phosphosilicate glass with one P to eight Si (modelled as Si32P4O74), one Cl2 molecule, at one cell's lowest site, centred 2.92 Å from the nearest atom of the undisturbed glass, closest contact Cl to O 2.89 Å, at rest | r2SCAN+rVV10 (remark: the glass is a bond-switching model) | sum of the net Bader charges of the molecule's atoms 0.01 e | bond distance within the molecule 1.982 angstrom | maximum displacement magnitude among the glass matrix atoms 0.50 angstrom | energy cost of deforming the glass 0.06 eV
normal-density SiO₂ continuous random network generated by bond switching, one H2O molecule, at one cell's bottleneck, in a ring of 7 Si and 7 O atoms, centred 2.33 Å from the nearest atom of the undisturbed glass, closest contact H to O 1.80 Å, at the transition state | r2SCAN+rVV10 (remark: the glass is a bond-switching model) | sum of the net Bader charges of the molecule's atoms -0.01 e | maximum bond length in the molecule 0.969 angstrom | maximum displacement magnitude among the glass matrix atoms 0.34 angstrom | energy cost of deforming the glass 0.35 eV
Si₂₇C₁₈O₄₅H₅₄ model of porous organosilicate glass (SiCOH) with two methyls for every three silicon atoms, one H2 molecule, at one cell's lowest site, centred 3.04 Å from the nearest atom of the undisturbed glass, closest contact H to O 2.78 Å, at rest | r2SCAN+rVV10 (remark: the glass is a bond-switching model) | sum of the net Bader charges of the molecule's atoms 0.00 e | bond distance within the molecule 0.746 angstrom | maximum displacement magnitude among the glass matrix atoms 0.05 angstrom | energy cost of deforming the glass 0.00 eV
amorphous SiOCN (hydrogen content 11 at.%, cell composition Si₄₀O₄₀N₁₈C₁₀H₁₄), one NO molecule, at one cell's bottleneck, centred 1.88 Å from the nearest atom of the undisturbed glass, closest contact N to H 2.02 Å, at the transition state | r2SCAN+rVV10 (remark: the glass is a bond-switching model; the search can miss sites where the gas takes an electron or reacts; the gas only turns or shifts at the saddle) | sum of the net Bader charges of the molecule's atoms -0.05 e | fraction of the free-molecule spin retained on the molecule 0.96 | bond distance within the molecule 1.169 angstrom | maximum displacement magnitude among the glass matrix atoms 0.42 angstrom | energy cost of deforming the glass 0.07 eV